First-principles data

DFT (r2SCAN) gives keithconnite (Pd20Te7) an adsorption energy of O less that of CO by r2SCAN of 3.43 eV.
DFT (r2SCAN) predicts that cubic Laves phase YIr2 (slab: large) (remark: +1.84 eV and +1.96 eV on other faces) has an adsorption energy of O less that of CO by r2SCAN of 0.92 eV.